Calculated properties

(0001) surface of β-Si$_3$N$_4$ covered by 6.0 NH$_2$ and 6.0 NH per nm², reaction N-WCl4* + NH3 + NH3 → N-WCl3(NH2)* + NH3·HCl (co-reactant's ligand exchange; following N-H* + WCl5 → N-WCl4* + HCl; the grafted W is bonded to one N of the surface; one surface proton has also moved), 1.50 nm² supercell
functional: r2SCAN+rVV10
ZPE contribution to the surface reaction barrier E$_a$, referenced to the adsorbed reactant: -0.01 eV
change in the transition-state energy on including ZPE, versus separated reactants: 0.19 eV
zero-point correction to the co-adsorption energy of both molecules before reaction: 0.20 eV

amorphous SiO$_2$ with 1.4 free OH per nm², ligand transfer O* + SOBr2 → O-SOBr* + Br*, which hands Br to a top Si atom (originally bonded to 4 O), 1.45 nm² supercell
functional: r2SCAN+rVV10
remark: one patch of a glass that a learned potential made; the site is in a strained three-membered ring; the surface is metastable, as it has a lower form
zero-point energy contribution to the activation energy from the adsorbed state: -0.02 eV
difference in zero-point vibrational energy between the transition state and the separated reactants: 0.02 eV
change in zero-point energy on adsorption, before reaction: 0.04 eV
reaction ZPE change, ΔZPE_rxn (product minus separated reactants): 0.03 eV